Calculations on an O vacancy with added H near the interface of SiO2 on 4H-SiC(11-20) (0.6 Å into the amorphous SiO2 from interface 1) with HSE06 (remark: one site in one model; the passivant doesn't stay bonded at the defect; not checked against measurements) yield a binding energy (positive if bound) relative to interstitial H 2.1 Å into the amorphous SiO2 (Fermi level at the VBM of 4H-SiC) of 0.32 eV, a binding energy (positive if bound) relative to interstitial H 2.1 Å into the amorphous SiO2 (Fermi level at mid-gap of 4H-SiC) of -0.19 eV and a binding energy (positive if bound) relative to interstitial H 2.1 Å into the amorphous SiO2 (Fermi level at the CBM of 4H-SiC) of 0.02 eV.